Simulation summary

We ran PBE on monoclinic MnFeGa₂F₁₀ [#12] ((001) biaxial strain, ε = -3%) and found that its net moment is 0.64 μB/atom. We ran PBEsol on rhombohedral Mn₂PBr [#160] (remark: not the ground state) and found that its net moment is 2.23 μB/atom. When Sr3NbRu2O9 [Cmmm] is calculated with revPBE, the net moment is 0.20 μB/atom. We ran HSE06 on trigonal CdMnSSe [#156] (ferromagnetic order) and found that its net moment is 1.25 μB/atom. When rock-salt chromium(III) nitride [#225] is calculated with PBEsol (remark: not the ground state), the net moment is 0.92 μB/atom. We ran r²SCAN on hexagonal Mn₂AlAs₃ [#187] (P = 6 GPa) (remark: doubtful: the run may have ended in a false, metastable or unconverged electronic or spin state) and found that its net moment is 1.11 μB/atom. We ran PBEsol on monoclinic Co₆Pd [#12] ((001) biaxial strain, ε = +1.2%) and found that its net moment is 1.47 μB/atom. We ran r²SCAN on monoclinic KNiSi₂O₆ [#15] and found that its net moment is 0.16 μB/atom. When tetragonal Fe₄Co₄CN [#123] is calculated with PBEsol, the net moment is 1.30 μB/atom. We ran LDA on tetragonal MnSe (manganese monoselenide) [#129] and found that its net moment is 0.60 μB/atom. When rhombohedral Mn₃Co₃S₈ [#166] ((0001) biaxial strain, ε = +2.4%) is calculated with LDA, the net moment is 0.44 μB/atom. We ran PBE on hexagonal RhCo [#187] ((11-20) biaxial strain, ε = +1%) and found that its net moment is 1.25 μB/atom.